With r²SCAN+SOC, we obtain for HfTiPd6 (space group P4/mmm) (2 + 2 superlattice) (remark: doubtful: it includes the strain energy of another functional's geometry) a formation energy of -0.8 eV per atom.